Calculated properties

free-standing Hf$_{0.5}$Zr$_{0.5}$O$_{2}$ slab (parent phase: tetragonal P42/nmc, orientation: (112), cation layers: 8), planes indexed in a 3.6 × 3.6 × 5.2 Å lattice, alternating hafnium and zirconium planes, NH replacing oxygen at 1 site(s) per 37 Å² on each face; r²SCAN+rVV10 (remark: not checked against measurements; it may have no barrier to the lower form; sensitive to the arrangement of H; only metastable); expansion (+) or contraction (−) of the 7–8 cation layer spacing relative to bulk (numbering starts at the face with the higher vacuum level) -14.8 %
free-standing ZrO$_{2}$ slab (parent phase: tetragonal P42/nmc, orientation: (112), cation layers: 16), pristine surface, indexed using lattice parameters 3.6, 3.6 and 5.2 Å; r²SCAN+rVV10 (remark: this method missed its lab check); Δd_7,8/d$_{bulk}$ (cation layers counted from the surface, average of both surfaces) 0.3 %; Δd_8,9/d$_{bulk}$ (cation layers counted from the surface, average of both surfaces) 0.0 %
unsupported 16-cation-layer (110) slab cleaved from ferroelectric o-HfO$_{2}$ (Pca21), uncapped clean surfaces, c-axis polar; r²SCAN+rVV10 (remark: this method missed its lab check); Δd_7,8/d$_{bulk}$ (cation layers counted from the surface, average of both surfaces) -0.4 %; Δd_8,9/d$_{bulk}$ (cation layers counted from the surface, average of both surfaces) 0.0 %